Relaxed structures from a DFT study of Br on As's site in Al8SbAs7 (F-43m)

They can include metastable forms and reference structures, such as a clean host or a free molecule. Learned potentials proposed many of the starting structures, and made any amorphous part.

A periodic cell (Al64As55BrSb8, charge +2), relaxed in r2SCAN:
128
Lattice="-11.485 0 11.485 0 11.485 11.485 -11.485 11.485 0" pbc="T T T"
As -2.874 2.871 0.006
As -8.614 8.614 0.002
As -8.645 11.462 2.837
As -2.875 0.008 2.869
As -5.736 2.873 2.87
As -0.034 2.871 2.871
As -8.611 5.748 2.867
As -2.875 5.737 2.872
As -5.751 8.593 2.869
Al -4.315 4.31 4.307
Al -7.18 7.162 4.316
Al -10.075 10.034 4.322
Al -12.933 12.911 4.317
As -8.611 2.868 5.748
As -2.876 2.874 5.735
Sb -11.473 5.745 5.744
As -5.739 5.743 5.741
As -14.356 8.621 5.75
As -8.609 8.618 5.734
As -2.87 8.614 5.748
As -11.487 11.488 5.741
Sb -0.009 5.753 5.751
As -8.644 14.391 5.765
Al -7.18 4.319 7.16
Al -9.984 7.245 7.241
Al -4.313 7.171 7.17
Al -7.241 9.986 7.243
Al -12.911 10.054 7.176
Al -10.074 12.907 7.193
Al -15.729 12.974 7.223
Al -12.987 15.731 7.231
As -8.615 0.002 8.612
As -5.751 2.87 8.591
As -8.611 5.737 8.616
As -2.87 5.749 8.613
As -14.356 5.753 8.618
As -11.487 8.617 8.613
As -5.73 8.614 8.614
As -0.006 8.613 8.614
As -14.357 11.48 8.609
As -8.609 11.495 8.611
As -2.871 11.48 8.613
As -11.479 14.371 8.614
As -5.749 14.359 8.637
As -8.613 17.225 8.612
Al -10.076 4.325 10.032
Al -7.241 7.242 9.986
Al -15.783 10.034 10.03
Al -9.984 9.988 9.985
Al -18.654 12.922 10.016
Al -12.956 12.963 9.969
Al -15.737 15.72 9.952
Al -12.911 7.18 10.05
Al -4.313 10.057 10.057
Al -7.179 12.912 10.068
Al -10.046 15.797 10.057
Al -12.917 18.659 10.053
As -8.645 2.837 11.458
As -11.488 5.744 11.484
As -14.357 8.612 11.477
As -8.611 8.613 11.492
As -2.871 8.614 11.479
As -17.252 11.465 11.463
Sb -11.473 11.486 11.484
As -5.738 11.487 11.486
Sb -0.008 11.477 11.475
As -14.33 14.381 11.469
As -8.611 14.362 11.48
Sb -17.183 17.232 11.479
As -11.483 17.23 11.482
Sb -5.748 17.228 11.488
Al -15.589 12.715 12.714
Al -18.914 15.897 12.814
Al -12.931 4.319 12.909
Al -10.075 7.195 12.904
Al -18.654 10.019 12.922
Al -7.18 10.068 12.909
Al -4.315 12.921 12.918
Al -12.874 15.788 12.924
Al -10.046 18.655 12.916
Al -15.729 7.226 12.972
Al -12.956 9.969 12.962
Al -21.524 12.984 12.982
Al -9.972 12.975 12.973
Al -7.233 15.731 12.982
Al -15.739 18.76 12.992
Al -12.988 21.481 12.981
Br -17.251 14.35 14.348
As -14.328 17.245 14.332
As -11.48 20.099 14.342
As -8.645 5.768 14.391
As -11.479 8.614 14.369
As -5.749 8.638 14.358
As -14.329 11.471 14.38
As -8.61 11.48 14.36
As -11.464 14.358 14.355
Al -12.987 7.232 15.73
Al -15.736 9.953 15.719
Al -7.234 12.985 15.728
Al -21.525 15.73 15.729
Al -9.972 15.74 15.739
Al -15.729 21.491 15.74
Al -10.046 10.059 15.795
Al -12.872 12.925 15.787
Al -18.652 18.697 15.788
Al -12.955 18.746 15.751
Al -18.909 12.818 15.893
Al -15.577 16.009 16.009
As -8.614 8.615 17.225
Sb -17.186 11.48 17.231
As -11.483 11.482 17.23
Sb -5.749 11.491 17.223
As -14.327 14.332 17.244
As -17.253 17.251 17.249
Al -12.916 10.053 18.66
Al -10.047 12.918 18.653
Al -18.652 15.788 18.693
Al -12.955 15.752 18.746
Al -21.475 18.723 18.722
Al -15.782 18.683 18.681
Al -18.72 21.483 18.714
Al -15.738 12.994 18.759
As -11.479 14.343 20.098
As -17.235 20.1 20.098
Al -12.987 12.982 21.48
Al -15.728 15.743 21.489
Al -18.721 18.717 21.48
Al -21.476 21.474 21.473

A periodic cell (Al64As55BrSb8), relaxed in r2SCAN:
128
Lattice="-11.485 0 11.485 0 11.485 11.485 -11.485 11.485 0" pbc="T T T"
As -8.715 11.452 2.819
As -0.033 2.869 2.873
As -2.91 5.737 2.87
As -11.483 8.641 2.854
As -5.774 8.622 2.872
Al -4.345 4.312 4.318
Al -7.198 7.181 4.314
Al -10.075 10.055 4.311
Al -12.943 12.917 4.311
As -2.91 2.862 5.743
As -8.619 8.635 5.736
As -11.509 11.486 5.741
As -5.773 5.744 5.75
Sb -11.474 5.76 5.769
Sb -0.145 5.786 5.792
As -2.972 8.666 5.751
As -8.718 14.411 5.777
Al -7.211 10.092 7.137
Al -7.197 4.308 7.187
Al -4.361 7.188 7.197
Al -12.926 10.05 7.176
Al -10.076 12.917 7.171
Al -15.765 12.973 7.244
Al -9.966 7.252 7.258
Al -13.07 15.732 7.283
As -11.485 2.848 8.646
As -5.775 2.865 8.629
As -8.618 5.73 8.641
As -11.5 8.609 8.617
As -5.81 8.613 8.616
As -0.055 8.61 8.619
As -20.112 11.474 8.637
As -14.369 11.475 8.609
As -8.621 11.492 8.593
As -2.971 11.478 8.563
As -11.483 14.374 8.586
As -5.776 14.355 8.607
As -2.97 5.74 8.674
Al -12.924 12.958 9.931
Al -9.967 9.968 9.975
Al -4.36 10.031 10.041
Al -7.199 12.914 10.047
Al -10.062 15.8 10.043
Al -10.074 4.304 10.06
Al -7.21 7.135 10.093
Al -12.927 7.169 10.057
Al -15.803 10.049 10.055
Al -18.689 12.927 10.068
Al -15.843 15.743 10.079
Al -12.97 18.653 10.06
Sb -0.141 11.437 11.443
As -14.261 14.373 11.397
As -8.714 2.815 11.459
As -11.508 5.734 11.492
As -14.369 8.604 11.482
As -8.62 8.586 11.498
As -2.969 8.556 11.489
As -17.224 11.506 11.513
Sb -11.474 11.46 11.467
As -5.773 11.478 11.484
As -8.635 14.354 11.477
As -2.909 14.357 11.491
As -11.487 17.244 11.471
Sb -5.773 17.23 11.48
Sb -17.439 16.959 11.756
Al -15.437 12.713 12.719
Al -12.946 4.306 12.922
Al -10.077 7.167 12.923
Al -7.198 10.041 12.919
Al -18.689 10.061 12.933
Al -21.594 12.916 12.922
Al -4.344 12.91 12.916
Al -12.879 15.796 12.914
Al -10.06 18.672 12.913
Al -15.765 7.239 12.98
Al -12.928 9.927 12.966
Al -10.001 12.964 12.972
Al -7.263 15.733 12.98
Al -15.842 18.634 12.97
Al -13.069 21.43 12.981
Al -19.057 15.332 13.385
As -14.259 17.313 14.337
As -8.717 5.771 14.413
As -11.485 8.581 14.379
As -5.776 8.599 14.361
As -14.263 11.394 14.382
As -8.634 11.469 14.362
As -2.91 11.485 14.365
Br -16.325 14.345 14.361
As -11.481 14.354 14.36
As -5.767 14.354 14.359
As -8.634 17.237 14.358
Al -19.061 13.381 15.336
Al -13.071 7.279 15.74
Al -7.263 12.975 15.738
Al -10 15.741 15.749
Al -15.765 21.467 15.737
Al -10.062 10.035 15.806
Al -15.842 10.071 15.751
Al -12.876 12.906 15.804
Al -21.598 15.792 15.796
Al -18.691 18.646 15.785
Al -12.926 18.78 15.755
Al -15.438 15.992 15.998
Sb -17.43 11.754 16.962
Sb -5.775 11.476 17.235
As -8.634 14.351 17.245
As -17.228 17.195 17.202
As -20.115 20.076 17.238
As -14.371 20.101 17.236
As -11.485 11.463 17.252
As -14.263 14.328 17.314
Al -15.84 12.962 18.643
Al -12.969 10.052 18.662
Al -10.06 12.907 18.68
Al -18.691 15.779 18.653
Al -21.528 18.718 18.723
Al -15.806 18.654 18.66
Al -18.749 21.464 18.732
Al -12.93 15.745 18.784
As -20.117 17.232 20.082
As -14.371 17.23 20.106
As -17.234 20.093 20.102
Al -13.07 12.973 21.435
Al -15.764 15.731 21.472
Al -18.751 18.725 21.471
Al -21.526 21.475 21.48
As -20.114 20.117 22.965

A periodic cell (Al32As27BrSb4, charge +1, net moment 1 μB), relaxed in HSE06:
64
Lattice="0 11.485 0 -11.485 0 0 0 0 11.485" pbc="T T T"
Sb -5.717 5.739 -0.001
Al -4.078 1.214 1.21
Al -7.433 4.387 1.349
Al -1.405 4.317 1.42
Al -10.054 7.187 1.416
Al -7.176 10.035 1.422
Al -10.021 1.486 1.482
Al -4.248 7.257 1.486
Al -1.488 9.978 1.479
As -2.835 5.771 2.834
As -8.637 11.463 2.834
Br -5.814 2.867 2.862
As -0.007 2.874 2.863
As -8.649 5.774 2.896
As -11.465 8.624 2.856
As -5.751 8.615 2.863
As -2.845 11.466 2.89
Al -1.475 7.261 4.246
Al -4.25 9.971 4.241
Al -1.413 1.432 4.305
Al -10.021 4.255 4.251
Al -7.179 7.193 4.306
Al -10.058 10.043 4.316
Al -7.401 1.372 4.364
Al -4.07 4.535 4.53
As -11.479 0.002 5.735
Sb -5.716 0.011 5.726
Sb -0.006 5.755 5.743
As -8.611 8.62 5.731
As -2.867 8.62 5.74
As -2.844 2.847 5.758
As -8.636 2.903 5.758
As -5.76 5.768 5.758
Al -10.058 1.422 7.179
Al -7.175 4.315 7.187
Al -1.487 4.259 7.244
Al -9.987 7.239 7.233
Al -4.3 7.186 7.175
Al -7.238 9.998 7.224
Al -1.43 10.056 7.166
Al -4.25 1.496 7.251
As -8.611 0.006 8.602
As -11.465 2.882 8.599
As -5.751 2.874 8.607
As -8.604 5.746 8.609
As -2.871 5.755 8.606
As -5.732 8.624 8.599
As -0.003 8.618 8.604
As -2.866 11.483 8.603
Al -7.18 1.431 10.029
Al -1.475 1.491 9.962
Al -10.054 4.322 10.035
Al -4.248 4.251 9.965
Al -7.225 7.238 9.984
Al -1.431 7.177 10.045
Al -9.987 9.989 9.983
Al -4.299 10.048 10.037
As -8.65 2.84 11.447
As -2.837 2.903 11.453
As -11.475 5.752 11.471
As -8.605 8.612 11.476
As -2.871 8.616 11.467
As -5.761 11.465 11.455
Sb -0.007 11.479 11.467

A periodic cell (Al32As27BrSb4, charge -1, net moment 1 μB), relaxed in HSE06 with forces of up to 0.12 eV/Å left:
64
Lattice="0 11.485 0 -11.485 0 0 0 0 11.485" pbc="T T T"
As -2.935 8.566 0.004
Sb -5.952 5.479 0.268
Al -3.673 0.829 0.835
Al -10.053 1.435 1.433
Al -1.409 4.322 1.445
Al -10.039 7.171 1.431
Al -7.21 10.042 1.432
Al -4.34 7.156 1.469
Al -1.514 9.912 1.498
Al -7.507 3.83 1.909
As -8.663 11.462 2.832
Br -4.801 2.845 2.936
As -11.47 2.877 2.871
As -8.663 5.777 2.917
As -2.788 5.845 2.862
As -11.43 8.618 2.869
As -5.76 8.618 2.861
As -2.79 11.42 2.927
Al -7.471 1.909 3.834
Al -1.412 1.456 4.325
Al -10.053 4.312 4.31
Al -7.186 7.186 4.306
Al -1.489 7.348 4.267
Al -10.034 10.056 4.317
Al -4.345 10.067 4.265
Al -4.014 4.482 4.479
Sb -5.924 0.26 5.492
As -11.477 0.004 5.743
As -5.736 5.738 5.729
As -2.938 8.673 5.75
As -8.655 2.924 5.766
As -2.783 2.88 5.846
Sb -0.075 5.804 5.803
As -8.591 8.632 5.752
Al -7.17 10.078 7.149
Al -10.036 1.433 7.162
Al -4.335 1.485 7.163
Al -7.187 4.312 7.18
Al -4.333 7.192 7.192
Al -1.462 10.074 7.167
Al -9.98 7.266 7.259
Al -1.486 4.27 7.355
As -2.94 0.005 8.56
As -11.432 2.867 8.616
As -5.768 2.871 8.615
As -8.592 5.759 8.625
As -5.758 8.618 8.62
As -0.037 8.622 8.619
As -8.606 11.478 8.58
As -2.942 5.75 8.671
Al -1.516 1.498 9.911
Al -7.227 1.441 10.035
Al -10.043 4.322 10.048
Al -9.981 9.984 9.974
Al -4.356 4.273 10.071
Al -7.177 7.146 10.085
Al -1.468 7.168 10.069
Al -4.325 10.074 10.076
As -2.803 2.93 11.412
Sb -0.087 11.436 11.434
As -5.818 0.005 11.466
As -8.68 2.844 11.451
As -11.478 5.752 11.478
As -8.604 8.593 11.47

A periodic cell (Al32As27BrSb4, charge +1, net moment 1 μB), relaxed in DD-RSH-CAM:
64
Lattice="0 11.485 0 -11.485 0 0 0 0 11.485" pbc="T T T"
Sb -5.716 5.738 -0.001
Al -4.081 1.217 1.212
Al -1.404 4.317 1.42
Al -7.428 4.383 1.353
Al -10.053 7.186 1.416
Al -7.176 10.035 1.422
Al -10.021 1.486 1.483
Al -4.248 7.258 1.487
Al -1.489 9.979 1.48
As -2.836 5.77 2.833
As -8.636 11.464 2.834
Br -5.814 2.867 2.862
As -0.008 2.874 2.863
As -8.648 5.773 2.897
As -11.464 8.624 2.856
As -5.752 8.615 2.863
As -2.847 11.467 2.891
Al -1.475 7.261 4.245
Al -4.25 9.97 4.24
Al -1.413 1.431 4.305
Al -10.021 4.254 4.25
Al -7.18 7.192 4.306
Al -10.057 10.044 4.316
Al -7.396 1.375 4.36
Al -4.073 4.532 4.527
As -11.479 0.002 5.735
Sb -5.715 0.012 5.726
Sb -0.006 5.755 5.743
As -8.611 8.62 5.731
As -2.867 8.62 5.74
As -2.845 2.846 5.756
As -8.635 2.903 5.757
As -5.761 5.767 5.757
Al -10.057 1.422 7.178
Al -7.176 4.315 7.186
Al -1.488 4.258 7.244
Al -9.986 7.24 7.233
Al -4.3 7.186 7.174
Al -7.239 9.998 7.224
Al -1.43 10.056 7.166
Al -4.25 1.497 7.252
As -8.611 0.006 8.602
As -11.464 2.882 8.599
As -5.752 2.874 8.608
As -8.604 5.746 8.609
As -2.871 5.756 8.605
As -5.732 8.625 8.598
As -0.003 8.618 8.604
As -2.866 11.483 8.603
Al -7.18 1.431 10.029
Al -1.476 1.492 9.962
Al -10.053 4.322 10.036
Al -4.248 4.251 9.964
Al -7.225 7.238 9.984
Al -1.431 7.177 10.045
Al -9.987 9.989 9.982
Al -4.3 10.048 10.037
As -8.649 2.84 11.449
As -2.838 2.904 11.454
As -11.475 5.752 11.471
As -8.605 8.613 11.476
As -2.871 8.617 11.467
As -5.761 11.466 11.456
Sb -0.007 11.478 11.467

A periodic cell (Al32As27BrSb4, charge -1, net moment 1 μB), relaxed in DD-RSH-CAM:
64
Lattice="0 11.485 0 -11.485 0 0 0 0 11.485" pbc="T T T"
As -2.936 8.567 0.007
Sb -5.947 5.485 0.266
Al -3.675 0.832 0.837
Al -10.063 1.433 1.432
Al -1.404 4.323 1.442
Al -10.039 7.17 1.429
Al -7.21 10.042 1.435
Al -4.336 7.153 1.473
Al -1.507 9.914 1.495
Al -7.509 3.83 1.907
As -8.669 11.464 2.829
Br -4.802 2.849 2.934
As -11.472 2.879 2.874
As -8.667 5.775 2.92
As -2.781 5.842 2.865
As -11.429 8.617 2.868
As -5.758 8.617 2.862
As -2.785 11.421 2.924
Al -7.468 1.902 3.837
Al -1.408 1.453 4.329
Al -10.063 4.318 4.314
Al -7.188 7.184 4.306
Al -1.484 7.347 4.27
Al -10.038 10.057 4.317
Al -4.342 10.068 4.262
Al -4.017 4.48 4.477
Sb -5.919 0.25 5.498
As -11.477 0.001 5.748
As -5.737 5.738 5.73
As -8.595 8.632 5.749
As -2.937 8.675 5.748
As -8.661 2.927 5.761
As -2.776 2.884 5.844
Sb -0.078 5.807 5.805
Al -10.036 1.434 7.16
Al -4.333 1.489 7.157
Al -7.189 4.31 7.178
Al -4.329 7.19 7.19
Al -7.177 10.075 7.154
Al -1.462 10.073 7.17
Al -9.983 7.263 7.253
Al -1.48 4.275 7.354
As -2.94 0.011 8.559
As -11.43 2.867 8.616
As -5.765 2.872 8.613
As -8.597 5.757 8.62
As -5.754 8.615 8.621
As -0.035 8.62 8.617
As -8.612 11.479 8.584
As -2.94 5.749 8.673
Al -1.508 1.495 9.913
Al -7.227 1.442 10.034
Al -10.045 4.322 10.05
Al -9.989 9.987 9.977
Al -4.355 4.272 10.073
Al -7.186 7.146 10.083
Al -1.468 7.172 10.069
Al -4.322 10.073 10.074
As -2.798 2.929 11.411
Sb -0.086 11.436 11.434
As -5.817 0.002 11.465
As -8.685 2.838 11.452
As -11.478 5.755 11.475
As -8.608 8.599 11.47

A periodic cell (Al32As27BrSb4, charge +2), relaxed in HSE06:
64
Lattice="0 11.485 0 -11.485 0 0 0 0 11.485" pbc="T T T"
As -8.61 8.607 0.001
Al -4.115 1.248 1.238
Al -7.42 4.414 1.321
Al -1.391 4.312 1.427
Al -10.064 7.186 1.422
Al -7.173 10.024 1.43
Al -10.024 1.487 1.49
Al -4.244 7.271 1.492
Al -1.479 9.98 1.48
As -2.844 5.759 2.831
As -8.64 11.457 2.836
Br -5.764 2.85 2.869
As -0.005 2.869 2.868
As -8.637 5.764 2.905
As -11.478 8.614 2.867
As -5.748 8.614 2.868
As -2.852 11.474 2.895
Al -10.024 4.248 4.25
Al -4.248 9.963 4.243
Al -1.402 1.43 4.306
Al -7.17 7.199 4.308
Al -1.477 7.249 4.258
Al -10.068 10.035 4.321
Al -7.419 1.33 4.406
Al -4.093 4.517 4.508
As -8.612 8.615 5.733
As -2.865 8.615 5.747
As -11.483 11.481 5.742
Sb -5.704 11.477 5.748
As -2.849 2.841 5.754
As -8.639 2.902 5.764
Sb -11.477 5.757 5.753
As -5.765 5.759 5.759
Al -10.068 1.418 7.188
Al -7.172 4.306 7.198
Al -1.477 4.26 7.247
Al -9.983 7.244 7.245
Al -4.3 7.19 7.186
Al -7.242 9.985 7.237
Al -1.425 10.049 7.175
Al -4.25 1.496 7.264
As -8.612 0.004 8.607
As -11.478 2.87 8.611
As -5.75 2.872 8.613
As -8.608 5.736 8.614
As -2.863 5.756 8.608
As -5.738 8.613 8.611
As -0.003 8.615 8.61
As -2.866 11.475 8.609
Al -7.172 1.428 10.025
Al -1.481 1.48 9.976
Al -4.242 4.245 9.956
Al -10.064 4.316 10.035
Al -7.238 7.235 9.988
Al -1.425 7.18 10.045
Al -9.985 9.98 9.981
Al -4.302 10.039 10.035
As -8.64 2.833 11.457
As -2.844 2.906 11.47
As -11.477 5.75 11.473
Sb -5.692 5.75 11.473
As -2.864 8.618 11.468
Sb -11.48 11.473 11.467
As -5.766 11.465 11.467

A periodic cell (Al32As27BrSb4, charge +1, atomic moments summing to 0.1 μB), relaxed in HSE06:
64
Lattice="0 11.485 0 -11.485 0 0 0 0 11.485" pbc="T T T"
Al -4.081 1.216 1.212
Al -7.433 4.389 1.347
Al -1.401 4.319 1.418
Al -10.053 7.187 1.419
Al -7.177 10.033 1.42
Al -10.024 1.483 1.478
Al -4.247 7.26 1.486
Al -1.492 9.978 1.482
As -2.837 5.768 2.831
As -8.635 11.465 2.832
Br -5.814 2.866 2.863
As -0.004 2.874 2.862
As -8.65 5.771 2.898
As -11.466 8.623 2.856
As -5.751 8.616 2.863
As -2.846 11.469 2.892
Al -1.479 7.261 4.243
Al -4.246 9.968 4.241
Al -1.408 1.431 4.306
Al -10.026 4.259 4.255
Al -7.18 7.194 4.305
Al -10.056 10.043 4.312
Al -7.4 1.367 4.369
Al -4.073 4.533 4.528
As -11.474 0.001 5.735
Sb -5.709 0.006 5.731
As -8.611 8.621 5.731
As -2.864 8.618 5.744
As -2.845 2.845 5.755
As -8.635 2.905 5.756
As -5.763 5.767 5.756
Sb -0.014 5.762 5.75
Al -10.057 1.424 7.178
Al -7.176 4.316 7.187
Al -1.491 4.255 7.245
Al -9.985 7.242 7.235
Al -4.301 7.184 7.173
Al -7.238 9.996 7.226
Al -1.428 10.058 7.165
Al -4.248 1.496 7.255
As -8.613 0.006 8.601
As -11.465 2.881 8.6
As -5.752 2.875 8.607
As -8.604 5.747 8.612
As -2.869 5.758 8.604
As -5.728 8.625 8.598
As -0.005 8.618 8.603
As -2.865 11.479 8.604
Al -7.18 1.43 10.027
Al -1.48 1.494 9.961
Al -10.053 4.32 10.035
Al -4.245 4.251 9.962
Al -7.223 7.241 9.982
Al -1.43 7.177 10.045
Al -9.988 9.988 9.98
Al -4.301 10.05 10.039
As -8.649 2.839 11.449
As -2.838 2.905 11.456
Sb -5.713 5.74 11.48
As -11.471 5.753 11.47
As -8.607 8.611 11.474
As -2.869 8.617 11.464
As -5.763 11.466 11.457
Sb -0.014 11.474 11.462

A periodic cell (Al32As27BrSb4), relaxed in HSE06:
64
Lattice="0 11.485 0 -11.485 0 0 0 0 11.485" pbc="T T T"
As -5.714 0.014 0.023
As -2.935 8.544 0.004
Sb -5.958 5.457 0.285
Al -3.931 1.223 1.231
Al -10.059 1.411 1.426
Al -1.369 4.307 1.435
Al -10.031 7.183 1.431
Al -7.17 10.042 1.445
Al -4.354 7.14 1.469
Al -1.489 9.876 1.486
Al -7.572 3.832 1.909
As -2.771 5.829 2.837
As -8.67 11.437 2.821
Br -4.856 2.807 2.936
As -11.443 2.869 2.872
As -8.681 5.784 2.929
As -11.435 8.607 2.879
As -5.746 8.605 2.874
As -2.772 11.388 2.908
Al -7.539 1.887 3.856
Al -1.376 1.432 4.31
Al -10.059 4.316 4.33
Al -7.174 7.172 4.307
Al -1.488 7.332 4.274
Al -10.028 10.039 4.325
Al -4.347 10.062 4.278
Al -3.932 4.51 4.518
Sb -5.932 0.247 5.492
As -5.713 5.72 5.728
As -2.773 2.834 5.84
As -8.671 2.922 5.79
Sb -0.086 5.795 5.812
As -8.579 8.616 5.756
As -2.933 8.669 5.754
As -11.465 11.472 5.753
Al -10.03 1.417 7.187
Al -4.348 1.463 7.164
Al -7.17 4.297 7.184
Al -4.32 7.188 7.204
Al -7.171 10.075 7.152
Al -1.442 10.051 7.176
Al -1.488 4.256 7.349
Al -9.973 7.245 7.251
As -11.436 2.863 8.621
As -5.745 2.868 8.622
As -8.58 5.746 8.621
As -5.778 8.599 8.628
As -0.011 8.608 8.618
As -8.58 11.472 8.611
As -2.934 11.473 8.558
As -2.934 5.737 8.682
Al -1.488 1.467 9.895
Al -10.031 4.311 10.044
Al -9.974 9.976 9.982
Al -4.321 10.023 10.039
Al -7.174 1.434 10.054
Al -4.353 4.273 10.087
Al -7.18 7.122 10.105
Al -1.447 7.166 10.06
As -8.681 2.811 11.443
As -2.771 2.906 11.398
Sb -0.086 11.413 11.432
As -11.458 5.753 11.474
As -8.58 8.606 11.48

A periodic cell (Al32As27BrSb4, charge -1, atomic moments summing to 0.2 μB), relaxed in HSE06:
64
Lattice="0 11.485 0 -11.485 0 0 0 0 11.485" pbc="T T T"
As -2.935 8.566 0.007
Sb -5.952 5.481 0.268
Al -3.672 0.829 0.834
Al -10.056 1.433 1.43
Al -1.409 4.322 1.444
Al -10.039 7.171 1.431
Al -7.21 10.042 1.431
Al -4.343 7.153 1.466
Al -1.509 9.916 1.495
Al -7.507 3.832 1.907
As -8.665 11.462 2.83
Br -4.798 2.847 2.938
As -11.469 2.878 2.872
As -8.664 5.776 2.919
As -2.789 5.846 2.862
As -11.431 8.617 2.87
As -5.759 8.618 2.861
As -2.789 11.418 2.926
Al -7.468 1.904 3.836
Al -1.411 1.455 4.326
Al -10.06 4.319 4.314
Al -7.186 7.186 4.306
Al -1.486 7.344 4.27
Al -10.034 10.056 4.317
Al -4.348 10.071 4.267
Al -4.012 4.484 4.481
Sb -5.922 0.259 5.493
As -11.477 0.003 5.744
As -5.736 5.739 5.731
As -2.938 8.673 5.747
As -8.657 2.926 5.763
As -2.784 2.88 5.847
Sb -0.076 5.807 5.805
As -8.591 8.632 5.754
Al -7.167 10.082 7.146
Al -10.035 1.435 7.161
Al -4.338 1.482 7.159
Al -7.188 4.312 7.18
Al -4.332 7.193 7.192
Al -1.462 10.073 7.167
Al -9.983 7.263 7.255
Al -1.483 4.274 7.35
As -2.94 0.007 8.561
As -11.433 2.869 8.615
As -5.766 2.871 8.615
As -8.592 5.762 8.625
As -5.76 8.618 8.619
As -0.035 8.622 8.62
As -8.607 11.476 8.579
As -2.942 5.747 8.671
Al -1.51 1.494 9.914
Al -7.227 1.44 10.035
Al -10.043 4.322 10.048
Al -9.986 9.989 9.979
Al -4.359 4.276 10.075
Al -7.174 7.142 10.088
Al -1.468 7.169 10.069
Al -4.324 10.073 10.075
As -2.802 2.929 11.409
Sb -0.087 11.436 11.435
As -5.817 0.003 11.464
As -8.68 2.842 11.451
As -11.478 5.752 11.478
As -8.605 8.593 11.468

A periodic cell (Al32As27BrSb4, charge -2), relaxed in HSE06 with forces of up to 0.12 eV/Å left:
64
Lattice="0 11.485 0 -11.485 0 0 0 0 11.485" pbc="T T T"
As -5.89 0.051 0
As -11.48 5.743 0.005
As -2.914 8.518 0.011
Sb -5.956 5.482 0.254
Al -3.539 0.618 0.644
Al -10.057 1.431 1.43
Al -1.434 4.311 1.436
Al -10.041 7.165 1.438
Al -7.232 10.054 1.407
Al -4.341 7.14 1.469
Al -1.541 9.936 1.484
Al -7.495 3.825 1.899
As -5.763 8.629 2.846
As -8.673 11.46 2.84
As -11.48 2.873 2.87
As -8.653 5.77 2.921
As -2.785 5.849 2.875
As -11.434 8.631 2.861
As -2.807 11.454 2.92
Br -4.806 2.879 2.963
Al -7.459 1.899 3.829
Al -4.332 10.079 4.25
Al -1.428 1.447 4.331
Al -10.059 4.31 4.305
Al -7.181 7.194 4.305
Al -1.478 7.351 4.268
Al -10.037 10.056 4.322
Al -4.019 4.496 4.494
Sb -5.925 0.246 5.488
As -11.476 0.007 5.743
As -5.735 5.758 5.744
As -2.946 8.663 5.742
As -8.651 2.93 5.758
Sb -0.067 5.807 5.804
As -8.585 8.637 5.758
As -2.781 2.893 5.853
Al -4.346 1.489 7.147
Al -1.469 10.071 7.15
Al -10.041 1.441 7.154
Al -7.185 4.316 7.184
Al -4.349 7.218 7.219
Al -7.148 10.07 7.164
Al -9.98 7.267 7.259
Al -1.476 4.273 7.356
As -2.933 0.019 8.52
As -11.437 2.861 8.628
As -5.782 2.861 8.624
As -8.587 5.767 8.63
As -0.047 8.616 8.622
As -8.625 11.47 8.555
As -2.952 5.736 8.659
As -5.704 8.683 8.676
Al -1.54 1.488 9.934
Al -7.273 1.425 10.036
Al -10.052 4.331 10.05
Al -9.979 9.979 9.975
Al -4.352 4.257 10.082
Al -1.473 7.132 10.07
Al -7.151 7.165 10.07
Al -4.225 10.195 10.205
As -8.696 2.856 11.449
As -2.841 2.908 11.447
Sb -0.075 11.429 11.428
As -8.612 8.572 11.465

A periodic cell (Al32As27BrSb4, charge +2), relaxed in DD-RSH-CAM:
64
Lattice="0 11.485 0 -11.485 0 0 0 0 11.485" pbc="T T T"
As -8.61 8.609 -0.001
Al -4.113 1.246 1.237
Al -7.418 4.422 1.313
Al -1.394 4.311 1.428
Al -10.065 7.188 1.421
Al -7.173 10.024 1.431
Al -10.029 1.481 1.485
Al -4.252 7.261 1.484
Al -1.469 9.986 1.47
As -2.843 5.763 2.835
As -8.64 11.458 2.839
Br -5.767 2.849 2.869
As -0.003 2.869 2.868
As -8.638 5.764 2.903
As -11.479 8.615 2.868
As -5.744 8.614 2.867
As -2.851 11.469 2.892
Al -1.405 1.432 4.305
Al -10.029 4.253 4.255
Al -7.17 7.2 4.307
Al -1.468 7.243 4.267
Al -10.069 10.034 4.322
Al -4.256 9.972 4.251
Al -7.416 1.322 4.414
Al -4.092 4.519 4.511
As -8.611 8.614 5.736
As -2.864 8.616 5.744
Sb -5.71 11.478 5.747
As 0 11.482 5.742
As -2.848 2.844 5.759
As -8.64 2.899 5.763
Sb -11.473 5.756 5.751
As -5.764 5.761 5.761
Al -10.069 1.416 7.189
Al -7.171 4.305 7.198
Al -1.467 4.269 7.24
Al -9.991 7.237 7.238
Al -4.297 7.192 7.188
Al -7.235 9.991 7.232
Al -1.427 10.048 7.176
Al -4.258 1.488 7.255
As -8.611 0.001 8.609
As -11.48 2.87 8.611
As -5.745 2.872 8.613
As -8.608 5.738 8.613
As -2.863 5.752 8.609
As -5.739 8.613 8.61
As -0.001 8.615 8.61
As -2.866 11.478 8.608
Al -7.171 1.429 10.025
Al -1.472 1.472 9.981
Al -10.065 4.318 10.034
Al -4.25 4.254 9.965
Al -7.232 7.231 9.992
Al -1.426 7.18 10.045
Al -9.992 9.987 9.987
Al -4.3 10.038 10.034
As -8.64 2.835 11.457
As -2.843 2.903 11.466
As -11.479 5.749 11.473
Sb -5.701 5.749 11.474
As -2.863 8.617 11.471
Sb -11.477 11.474 11.467
As -5.764 11.464 11.465
